DFT results

Compound; Symmetry; Case; Functional; Remark; Principal ¹⁷O hyperfine value (smallest in size) [MHz]; Principal ¹⁷O hyperfine value (middle in size) [MHz]; Principal ¹⁷O hyperfine value (largest in size) [MHz]; Core-polarization part of the isotropic ¹⁷O hyperfine coupling [MHz]
monoclinic ZrO2; P21/c; Mg on Zr's site next to Si on Zr's site, charge -1, spin 1/2, about C1 symmetry, nucleus: O with 3 Zr at 2.09 to 2.17 Å, 2.71 Å from the atom with the most spin; HSE06; this charge is never the stable one; -1.26; -1.59; -20.4; 5.18
ZnO; -; Li in an interstitial position complexed with Cu substituting for Zn (Liᵢ–Cu_{Zn}), charge +1, spin 1/2, about C1 symmetry, nucleus: O with 1 Cu at 1.87 Å and 3 Zn at 1.97 to 2.00 Å, 1.87 Å from the atom with the most spin; HSE06; -; 0.77; 1.59; -31.2; 8.46